Computed values

1. a-Fe79P16Si5: r2SCAN (remark: a learned potential made the glass) phonon heat capacity Cv(500 K) in the harmonic approximation 0.476 J/(g K), phonon heat capacity Cv(600 K) in the harmonic approximation 0.481 J/(g K)
2. non-crystalline 65Ta2O5–35Ga2O3 (mol%): r2SCAN+rVV10 (remark: a learned potential made the glass) phonon heat capacity Cv(100 K) in the harmonic approximation 0.145 J/(g K), phonon heat capacity Cv(150 K) in the harmonic approximation 0.210 J/(g K), phonon heat capacity Cv(200 K) in the harmonic approximation 0.261 J/(g K), phonon heat capacity Cv(250 K) in the harmonic approximation 0.299 J/(g K), phonon heat capacity Cv(300 K) in the harmonic approximation 0.328 J/(g K), phonon heat capacity Cv(400 K) in the harmonic approximation 0.367 J/(g K)
3. non-crystalline Ge41As25Se34: r2SCAN+rVV10 (remark: a learned potential made the glass) phonon heat capacity Cv(100 K) in the harmonic approximation 0.224 J/(g K), phonon heat capacity Cv(150 K) in the harmonic approximation 0.271 J/(g K), phonon heat capacity Cv(200 K) in the harmonic approximation 0.294 J/(g K), phonon heat capacity Cv(250 K) in the harmonic approximation 0.306 J/(g K), phonon heat capacity Cv(300 K) in the harmonic approximation 0.314 J/(g K), phonon heat capacity Cv(400 K) in the harmonic approximation 0.321 J/(g K)
4. amorphous Ge37Sb14Te39Se10: r2SCAN+rVV10 (remark: a learned potential made the glass) phonon heat capacity Cv(100 K) in the harmonic approximation 0.192 J/(g K), phonon heat capacity Cv(150 K) in the harmonic approximation 0.218 J/(g K), phonon heat capacity Cv(200 K) in the harmonic approximation 0.229 J/(g K), phonon heat capacity Cv(250 K) in the harmonic approximation 0.234 J/(g K), phonon heat capacity Cv(300 K) in the harmonic approximation 0.238 J/(g K), phonon heat capacity Cv(400 K) in the harmonic approximation 0.241 J/(g K)
5. non-crystalline 33.3Ta2O5–46.7TiO2–20PbO (mol%): r2SCAN+rVV10 (remark: a learned potential made the glass) phonon heat capacity Cv(100 K) in the harmonic approximation 0.146 J/(g K), phonon heat capacity Cv(150 K) in the harmonic approximation 0.213 J/(g K), phonon heat capacity Cv(200 K) in the harmonic approximation 0.266 J/(g K), phonon heat capacity Cv(250 K) in the harmonic approximation 0.305 J/(g K), phonon heat capacity Cv(300 K) in the harmonic approximation 0.335 J/(g K), phonon heat capacity Cv(400 K) in the harmonic approximation 0.374 J/(g K)
6. amorphous Sb45Ge18S31Se6: r2SCAN+rVV10 (remark: a learned potential made the glass) phonon heat capacity Cv(100 K) in the harmonic approximation 0.205 J/(g K), phonon heat capacity Cv(150 K) in the harmonic approximation 0.245 J/(g K), phonon heat capacity Cv(200 K) in the harmonic approximation 0.266 J/(g K), phonon heat capacity Cv(250 K) in the harmonic approximation 0.277 J/(g K), phonon heat capacity Cv(300 K) in the harmonic approximation 0.284 J/(g K), phonon heat capacity Cv(400 K) in the harmonic approximation 0.292 J/(g K)
7. non-crystalline 14.8Ga2O3–14.2La2O3–71TeO2 (mol%): r2SCAN+rVV10 (remark: a learned potential made the glass) phonon heat capacity Cv(500 K) in the harmonic approximation 0.431 J/(g K), phonon heat capacity Cv(600 K) in the harmonic approximation 0.444 J/(g K)
8. amorphous Si76N24 at 2.488 g/cm³: r2SCAN+rVV10 (remark: a learned potential made the glass) phonon heat capacity Cv(500 K) in the harmonic approximation 0.877 J/(g K), phonon heat capacity Cv(600 K) in the harmonic approximation 0.912 J/(g K)
9. non-crystalline 42Ta2O5–26.1La2O3–31.9HfO2 (mol%): r2SCAN+rVV10 (remark: a learned potential made the glass) phonon heat capacity Cv(100 K) in the harmonic approximation 0.135 J/(g K), phonon heat capacity Cv(150 K) in the harmonic approximation 0.193 J/(g K), phonon heat capacity Cv(200 K) in the harmonic approximation 0.237 J/(g K), phonon heat capacity Cv(250 K) in the harmonic approximation 0.270 J/(g K), phonon heat capacity Cv(300 K) in the harmonic approximation 0.294 J/(g K), phonon heat capacity Cv(400 K) in the harmonic approximation 0.326 J/(g K)
10. non-crystalline Ba0.39Al0.33Si0.18B0.1O0.787N0.405: r2SCAN+rVV10 (remark: a learned potential made the glass) phonon heat capacity Cv(500 K) in the harmonic approximation 0.533 J/(g K), phonon heat capacity Cv(600 K) in the harmonic approximation 0.557 J/(g K)
11. non-crystalline C46Si22H18N14 (ρ = 2.382 g/cm³): r2SCAN+rVV10 (remark: a learned potential made the glass) phonon heat capacity Cv(100 K) in the harmonic approximation 0.178 J/(g K), phonon heat capacity Cv(150 K) in the harmonic approximation 0.344 J/(g K), phonon heat capacity Cv(200 K) in the harmonic approximation 0.510 J/(g K), phonon heat capacity Cv(250 K) in the harmonic approximation 0.664 J/(g K), phonon heat capacity Cv(300 K) in the harmonic approximation 0.802 J/(g K), phonon heat capacity Cv(400 K) in the harmonic approximation 1.03 J/(g K)
12. amorphous Ge38Se40Te22: r2SCAN+rVV10 (remark: a learned potential made the glass) phonon heat capacity Cv(100 K) in the harmonic approximation 0.205 J/(g K), phonon heat capacity Cv(150 K) in the harmonic approximation 0.241 J/(g K), phonon heat capacity Cv(200 K) in the harmonic approximation 0.258 J/(g K), phonon heat capacity Cv(250 K) in the harmonic approximation 0.267 J/(g K), phonon heat capacity Cv(300 K) in the harmonic approximation 0.273 J/(g K), phonon heat capacity Cv(400 K) in the harmonic approximation 0.278 J/(g K)